Compound & Case & Method & Result \\
\hline
monoclinic gallium sesquioxide & Au-on-Ga substitution (Au$_{Ga}$), charge -1, spin 1/2, on the Ga site with 6 O at a mean 2.00 Å, about C1 symmetry, nucleus: Ga with 4 O at 1.80 to 1.86 Å, 3.37 Å from the atom with the most spin & DD-PBE0 on HSE06 geometries & quadrupole coupling eQVzz/h of ⁶⁹Ga 20.6 MHz; net spin on the atom (in its Voronoi cell) 0.004 electrons \\
gallium mononitride & Fe-In pair (Fe$_{Ga}$–In$_{Ga}$), charge 0, spin 5/2, about Cs symmetry, nucleus: Ga with 4 N at 1.94 to 1.95 Å, 3.24 Å from the atom with the most spin, mean of 2 alike & HSE06 hybrid DFT & quadrupole coupling eQVzz/h of ⁶⁹Ga -3.84 MHz; field-gradient asymmetry η 0.78; net spin on the atom (in its Voronoi cell) 0.009 electrons; net s spin on the atom (in its PAW sphere) 0.002 electrons; net p spin on the atom (in its PAW sphere) 0.004 electrons; net d spin on the atom (in its PAW sphere) 0.003 electrons \\